Computed values

DFT (r2SCAN) predicts that interstitial N in alpha-quartz SiO2 in P3221 has a Bader charge of the N atom in charge state +3 of 0.88 e, a Bader charge of the N atom in charge state +2 of 0.18 e, a Bader charge of the N atom in charge state +1 of -0.59 e, a Bader charge of the N atom in charge state 0 of -1.16 e, a Bader charge of the N atom in charge state -1 of -1.51 e and a Bader charge of the N atom in charge state -3 of -2.37 e. r2SCAN+rVV10 gives an unsupported (101) thin film of polar orthorhombic HfO2 (space group Pmn21) with a thickness of 6 metal-atom layers (indexed on a 3.4 × 5.1 × 3.8 Å cell, with 1 × (OH⁻ added on the positive face and H⁺ added on the negative face) per 26 Å² cell, faces named by its polarization as cut) (remark: not checked against measurements; the film left that phase as it relaxed, and what it became depends on the search) an excess stress per surface in the direction of the 5.09 Å cell edge (positive values tensile) of 1.27 N/m, a surface excess stress per side of the slab, at right angles to the 5.09 Å cell axis (negative if compressive) of -1.11 N/m and a magnitude of the shear component of the excess stress per face along the 5.09 Å axis of 2.80 N/m. r2SCAN+rVV10//rev-vdW-DF2 predicts that the reaction CH3C(CH2)OH* → CH3C(CH)OH* + H* on Rh(211) (remark: the same calculation in rev-vdW-DF2 missed its lab check; the slab's lower magnetic state isn't used) has a reaction barrier measured from the adsorbed reactant of 0.47 eV and an ETS relative to the gas-phase reactant of -1.62 eV. DFT (r2SCAN) gives an O atom (of a hydroxyl; neighbours Ga at 1.99 Å (which has 5 O), In at 2.23 Å (4 O), In at 2.33 Å (6 O); H at 1.033 Å; 1.03 Å from the defect) at an O vacancy holding two H (charge +2; as one H on metal and a hydroxyl; the missing O was bonded to 3 In and 1 Zn; nearest metals In at 1.9 Å, In at 2.3 Å, Zn at 2.6 Å, In at 2.8 Å and In at 3.4 Å) in In-Ga-Zn oxide (amorphous, 10:1:1 metal atomic ratio) (remark: not checked against measurements; a learned potential made the glass; without the cell's charged background, about 0.2 eV higher per unit of positive charge; with the core hole its sign may differ) an O 1s binding energy shift without final-state effects, relative to the O average in the defect-free film of 0.81 eV and an O 1s binding energy shift in the initial-state approximation, relative to the same atom without the defect of 0.49 eV.